Simulation summary

MS0 run on Ta₂Ni₅ [Ibam] finished: density of states N(E) averaged over approximately E_F ± 0.4 eV = 0.818 states/eV per atom
optPBE-vdW run on CoMnO₃ [R3̄] finished: calculated E_gap (HOMO-LUMO) = 0.000 eV
r²SCAN run on Ag₇Al [Pmmm], Zn_Ag (site 3 of 4), substituted fraction x = 1/28 (remark: doubtful) finished: ΔE_sub = -0.01 eV
r²SCAN run on Mn2IrSi [F-43m] (remark: doubtful) finished: elastic tensor component C11 = 82.77 GPa, elastic tensor component C12 = 160.2 GPa, elastic tensor component C44 = 67.07 GPa
PBEsol+DMFT run on Hf₂IrCo₂, slab cut parallel to the (100) plane, thickness ≈ 10 Å, indices referred to the ordered cell, Ru substituted for the outermost Co finished: largest screened d-shell local moment in the paramagnetic phase = 0.213 μ_B, largest instantaneous d-shell magnetic moment = 1.514 μ_B, quasi-particle mass in units of the bare band mass = 1.227
r2SCAN+rVV10 run on Sn₂HfF₈ [C2/m], 2D form, 1 ML finished: CBM depth below vacuum = 1.66 eV
r²SCAN run on W₂Mo₈AlNi [P1̄] finished: v_t (polycrystal) = 3.053 km s⁻¹, θ_D^el = 410.4 K
r²SCAN run on titanite-type CaGe₂O₅ [C2/c], Ta_Ge (6-fold site), substituted fraction x = 1/8 finished: ΔE_sub = -2.61 eV
r²SCAN run on Ti10VSb5 [C2], neutral V-on-Sb antisite (next to 10 Ti), 32-atom cell finished: mean radial displacement of the defect's first coordination shell (positive outward) = -0.119 Å, maximum host-atom displacement = 0.323 Å
vdW-DF-cx run on CdZnO₂ [I4̄2d], Ga_Zn, substituted fraction x = 1/8 (remark: doubtful: it includes the strain energy of another functional's geometry) finished: ΔE_sub = -1.06 eV
SevenNet-l3i5 (machine-learned potential) run on Mn₂TiS₄ [C2/m] (remark: without LO-TO splitting) finished: top zone-centre optical mode = 339 cm⁻¹
HISS run on LaCuO₃ [Pbcm] finished: calculated bandgap energy = 3.05 eV
GGA-PBEsol run on Ta5Te4 [I4/m] finished: ΔH_f = -0.19 eV per atom
HSE run on magnesium aluminate [I4₁/amd], P_Al, substituted fraction x = 1/8 finished: calculated largest energy gap near the Fermi level = 3.731 eV, calculated E_gap (HOMO-LUMO) = 3.731 eV
HSE run on Ni₄Si(110) surface [I4/m], d_slab = 7.7 Å finished: calculated bandgap energy = 0.00 eV
r²SCAN run on Y₆ZnGeN₈ [P4̄2m], Geᵢ[0], 32-atom supercell finished: calculated largest energy gap near the Fermi level = 1.108 eV, calculated E_gap (HOMO-LUMO) = 0.580 eV